Simulation summary

- Pb2ScTaO6 (Pmm2): PBEsol (remark: doubtful: it includes the strain energy of another functional's geometry) formation energy -2.40 eV per atom